Calculated properties

[hybrid DFT (HSE06)] Zn₄RhIrSr₂ [Amm2]: DOS within ~0.2 eV of EF = 0.430 states/eV per atom
[hybrid DFT (HSE06)] Au₂La₃ [I4/mmm] (remark: doubtful: it relaxed to a cell whose proportions differ from the given one's by over 8%; without LO-TO splitting): highest Γ-point phonon frequency = 105 1/cm
[rev-vdW-DF2] Zn₂PbSrO₂S₂ [P3m1]: formation enthalpy = -1.53 eV atom⁻¹
[r²SCAN+rVV10] ytterbium oxysulfide [P3̄m1], at a pressure of 3 GPa (remark: 4f levels left out): directionally averaged hole effective mass (harmonic mean) = 0.892 m_0
[MACE-MPA-0 (machine-learned potential)] HgNa₂SiSSe₃ [Cm]: arithmetic mean of the Voigt and Reuss shear moduli = 8.81 GPa, Young's modulus (Voigt–Reuss–Hill average) = 23.50 GPa, isotropic Poisson ratio (VRH) = 0.334, vL (polycrystal) = 2.876 km/s, polycrystalline transverse sound velocity = 1.437 km/s, Debye temperature derived from elastic moduli = 161.1 K
[MS0] Ba₄PBiS [I4mm], at a pressure of 1 GPa: theoretical band gap Eg = 0.84 eV
[DD-r²SCANH] MnTiHfPb₃O₉ [P3m1]: largest atomic spin magnetic moment = 2.853 μB
[EAM (force field)] Ag₇Mo [I4/mmm] (remark: not the ground state): incompressibility = 100 GPa